We ran rev-vdW-DF2 on Ir–F bond scission in IrF* to give Ir* and F* on H-modified Ir(211) (5.5 H adatoms per nm²) (1.09 nm² cell) (remark: this method puts whole depositions too far uphill) and found that its reaction energy for separately adsorbed reactants and products is 0.91 eV.
We ran ωB97X-D3(BJ) on gaseous Te(NH2)2⁺ (doublet, cation of: diamidotellurium) and found that its zero-point energy correction is 1.386 eV, its min. harmonic vib. freq. is 99 1/cm and its max. harmonic vib. freq. is 3675 1/cm.